Calculated properties

formula	space group	system	theory	remark	migration energy barrier [eV]
cubic Y2O3	Ia-3	Sb migration by the interstitial mechanism, path: the lowest for long-range travel, charge -1	r2SCAN	not checked against measurements	1.61